{"formula": "Sr4SSe3", "sg": "P4/mmm", "xc": "PBEsol", "volume per atom [Å³/atom]": 29.1}
{"formula": "Ba2Cd3AuGe4", "sg": "C222", "xc": "PET-MAD-S 1.6 (machine-learned potential)", "lowest Γ-point phonon frequency excluding acoustic modes (imaginary reported as negative) [1/cm]": 20.94}
{"formula": "BiIn₅S₂Se₂Te₅", "sg": "No. 8", "xc": "optB86b-vdW", "calculated band gap [eV]": 0.31}
{"formula": "Rh₂Ta₅", "sg": "No. 139", "xc": "HSE06", "DOS within ~0.2 eV of EF [states/eV per atom]": 0.667}
{"formula": "ReAlPb", "sg": "I4mm", "xc": "r2SCAN", "volume per atom [Å³/atom]": 17.6}
{"formula": "TiO2-II", "sg": "Pbcn", "xc": "PBEsol", "static k value": 67.6, "measured": "TiO2 (tetragonal): static permittivity 100 (at 1 MHz)"}
{"formula": "ordered In₀.₂₅Ga₀.₂₅Al₀.₅Sb₀.₇₅As₀.₂₅", "sg": "No. 8", "xc": "r2SCAN", "DOS within ~0.4 eV of EF [states/eV per atom]": 0.447, "modulus of rigidity (Hill average) [GPa]": 24.73, "Hill Young's modulus EH [GPa]": 65.46, "maximum zone-centre phonon frequency ω_max of the modelled cell [1/cm]": 233.9, "polycrystalline Poisson's ratio ν (Hill average)": 0.324, "polycrystalline longitudinal sound velocity [km/s]": 3.975}
{"formula": "Y₆PO₁₂", "sg": "No. 148", "xc": "SevenNet-l3i5 (machine-learned potential)", "bulk modulus B [GPa]": 138}
{"formula": "ordered Ga₀.₇₅In₀.₂₅P₀.₇₅Sb₀.₂₅", "sg": "No. 38", "xc": "MACE-MPA-0 (machine-learned potential)", "volume per atom [Å³/atom]": 24.3}
{"formula": "zinc aluminum selenide", "sg": "No. 111", "xc": "PBEsol on HSE06 bands + SOC", "electron mobility (directional average, 300 K) [cm2/V·s]": 399.5, "basal-plane electron mobility at 300 K [cm2/V·s]": 403.6, "electron mobility (∥ c, 300 K) [cm2/V·s]": 391.2, "μh (300 K, directional average) [cm2/V·s]": 20.97, "hole mobility in the ab plane at 300 K [cm2/V·s]": 23.85, "hole mobility along the c axis at 300 K [cm2/V·s]": 15.21}
{"formula": "Sr2Bi2Se7", "sg": "Imma", "xc": "SevenNet-0 (machine-learned potential)", "volume per atom [Å³/atom]": 31.6}
{"formula": "PbSn₅S₂Se₄", "sg": "No. 12", "xc": "PBEsol", "average distance d_avg from Pb to the 6 nearest atoms [angstrom]": 3.008, "average distance d_avg from Sn to the 6 nearest atoms [angstrom]": 2.942}
{"formula": "Zn₄AgAu₂", "sg": "No. 166", "case": "on the lattice of Au2CuZn4", "xc": "r2SCAN", "average nearest-neighbour interatomic distance [angstrom]": 2.553, "mean distance d_avg of the 14 nearest atoms from the Ag site [angstrom]": 2.834}
{"formula": "Cu₅W", "sg": "No. 155", "xc": "vdW-DF-cx", "net magnetic moment μ [μB per atom]": 0.00}
{"formula": "K₂TeBr₃Cl₃", "sg": "No. 8", "xc": "r2SCAN", "remark": "without LO-TO splitting", "ω_max(Γ) [1/cm]": 259}
{"formula": "ordered PbHf₀.₅Zr₀.₅O₃", "sg": "No. 146", "xc": "B3LYP", "calculated band gap [eV]": 4.37}
{"formula": "ordered In₀.₇₅Al₀.₂₅P", "sg": "No. 121", "case": "-2.4% biaxial strain in the (100) plane", "xc": "r2SCAN+D3(BJ)-ATM", "⟨ε∞⟩": 8.855, "long-wavelength index of refraction (isotropic average)": 2.976}
{"formula": "anticotunnite lithium oxide", "case": "-0.5% uniaxial strain along [010]", "xc": "r2SCAN+D4", "calculated minimum direct energy gap [eV]": 6.715}
{"formula": "AuPAs", "sg": "No. 156", "xc": "rMS-RPBEl", "formation energy per atom [eV per atom]": 0.13}
{"formula": "Sc2InAlN4", "sg": "Pm", "case": "+2% uniaxial strain along [010]", "xc": "MACE-MPA-0 (machine-learned potential)", "ΔE vs. the undeformed cell [meV atom⁻¹]": 2.206, "applied uniaxial stress (σ > 0 for tension) [GPa]": 2.560}
{"formula": "Ga₅InSb₆", "sg": "No. 156", "xc": "r2SCAN", "volume per atom [Å³/atom]": 29.9}
{"formula": "Sn₂AuCu₂", "sg": "No. 156", "xc": "HSE06", "formation energy per atom [eV per atom]": 0.00}
{"formula": "BiCdInBr₂Cl₄", "sg": "No. 5", "xc": "HSE06", "calculated band gap [eV]": 3.82}
{"formula": "ordered In₀.₄Ga₀.₆N", "sg": "No. 44", "xc": "HSE06", "remark": "doubtful", "direction-averaged hole mass mh (harmonic mean) [mₑ]": 0.394}